ZnV2O4 in Fd-3m
functional: DFT (r2SCAN)
remark: not the ground state
E_form: -2.39 eV per atom

Pb2Si3 in R-3m
functional: PBEsol+SOC
remark: doubtful: it includes the strain energy of another functional's geometry
E_form: 0.44 eV per atom

YGaO3 in R32
functional: hybrid DFT (HSE06)
remark: doubtful: it includes the strain energy of another functional's geometry
E_form: -2.73 eV per atom

SrMgAu2Sn2 in P-3m1
functional: DFT (PBEsol)
E_form: -0.57 eV per atom

LiCu3 in Pm-3m
functional: DFT (PBEsol)
E_form: -0.01 eV per atom

Y2RuNiZn in Imm2
functional: DFT (r2SCAN)
E_form: -0.43 eV per atom

Nb5TaC3N3 in P3m1
functional: DFT (r2SCAN)
E_form: -0.97 eV per atom

Sr3Ti2PbO9 in P-3m1
functional: DFT (PBEsol)
E_form: -2.74 eV per atom

LiTiNO in Pmmn
functional: SevenNet-l3i5 (machine-learned potential)
E_form: -2.03 eV per atom

Ca3CdRu2Zn6 in R3m
functional: vdW-DF-cx
remark: doubtful: it includes the strain energy of another functional's geometry
E_form: -0.23 eV per atom

Sc2S2Se in Immm
functional: optB88-vdW
E_form: -2.03 eV per atom

RbNaO in R-3m
functional: TPSS
remark: doubtful: it relaxed to a cell whose proportions differ from the given one's by over 8%
E_form: -1.05 eV per atom

BaPt3B2 in P6/mmm
functional: DFT (PBEsol)
E_form: -0.42 eV per atom

MgZn4S2Se3 in R3m
functional: rVV10
remark: doubtful: it includes the strain energy of another functional's geometry
E_form: -0.89 eV per atom

Cd5SeTe4 in R3m
functional: DFT (PBEsol)
E_form: -0.41 eV per atom

GaAlBAs3 in P3m1
functional: DFT (r2SCAN)
E_form: -0.20 eV per atom